{"formula": "O-site vacancy in 2:1 In:Ga amorphous oxide (cation atomic ratio)", "xc": "DFT (r2SCAN)", "remark": "a learned potential made the glass; probably too shallow; leaves out levels buried in the valence band; some of its traps are shallow in r2SCAN, and may ionise in a larger cell", "site-to-site spread (SD) of the occupied defect Kohn-Sham eigenvalue, charge state 0 [eV]": 0.31}
{"formula": "Σ55 (9-52)[11-2] symmetric tilt grain boundary in bcc Nb", "xc": "LAK + Landauer transport", "remark": "the same calculation in r2SCAN missed its lab check", "resistance–area product (RA) [fΩ m²]": 0.675, "⟨R⟩, average electron reflection probability [%]": 55.7, "Landauer G/A [×10¹⁵ S/m²]": 0.8249}
{"formula": "BaPb", "sg": "Cmcm", "case": "r2SCAN-optimized geometry with lattice parameters c < a < b", "xc": "PBEsol + Boltzmann transport with a constant relaxation time", "remark": "the same calculation in r2SCAN missed its lab check on Hall coefficients for a constant mean free path; a component's sign depends on the scattering that is assumed; so anisotropic that a polycrystal's value can lie far from the mean", "normal Hall coefficient at 295 K (low field along a, negative for n-type conduction) [×10⁻¹⁰ m³/C]": -21.2, "295 K ordinary Hall coeff. (low field, B along b, − for electrons, + for holes) [×10⁻¹⁰ m³/C]": -1.43, "ordinary part of the weak-field Hall coefficient at 295 K for H//c (R_H < 0 if electron-like) [×10⁻¹⁰ m³/C]": -20.4, "directional mean of the ordinary Hall coefficient for ω_cτ ≪ 1 at 295 K (R_H < 0 for electrons) [×10⁻¹⁰ m³/C]": -14.4}
{"formula": "LuIrGe", "sg": "Pnma", "case": "structure optimized with r2SCAN, axes chosen so that c > a > b", "xc": "r2SCAN + spin-orbit coupling", "average Fermi velocity [×10⁵ m/s]": 3.77}
{"formula": "the reaction Ru(acac)2(CO)2* → Ru(CH3C(O)CHC(CH2)O)(acac)(CO)2* + H* on Ru(0001) precovered with 1.9 acac per nm²", "case": "1.59 nm² cell, acac: acetylacetonate", "xc": "optB88-vdW//rev-vdW-DF2", "remark": "the same calculation in rev-vdW-DF2 missed its lab check on clean surfaces' barriers; any barrier to entering the layer is left out", "transition-state energy relative to the gas-phase reactant [eV]": -2.09}
{"formula": "gaseous Ti(SiMe3)4", "xc": "PBE0-D3(BJ)", "magnitude of the dipole moment [D]": 3.60, "E(HOMO) [eV]": -5.29, "computed HOMO–LUMO gap [eV]": 3.48, "zero-point correction [kJ/mol]": 1163.2, "absolute entropy at 298 K (standard state) [J/(mol K)]": 853, "harmonic vibrational frequency of the most intense IR band [cm-1]": 851}
{"formula": "cubic GaAs", "case": "F_{As} center, charge +2, atom: Ga with 1 F at 2.06 Å and 3 As at 2.42 to 2.49 Å, 2.1 Å from the defect", "xc": "PBEsol ΔSCF on r2SCAN geometries", "remark": "such values missed their lab check, which had only other elements; one k-point can split like atoms by about 0.3 eV", "Ga 2p core-level shift relative to the perfect crystal [eV]": 0.88}
{"formula": "Pt(CH3)2* dissociation to Pt(CH2)(CH3)* + H* at the (111) surface of platinum", "xc": "harmonic transition-state theory on RPBE//rev-vdW-DF2", "remark": "a stray imaginary mode, so a lower structure may lie near", "decadic logarithm of the forward rate coefficient in s⁻¹ at 200 °C": 5.4, "decadic logarithm of the forward rate coefficient in s⁻¹ at 300 °C": 6.6, "decadic logarithm of the forward rate coefficient in s⁻¹ at 400 °C": 7.5, "300 °C reverse rate constant per site at unit coverages, log10(k/s⁻¹)": 5.9}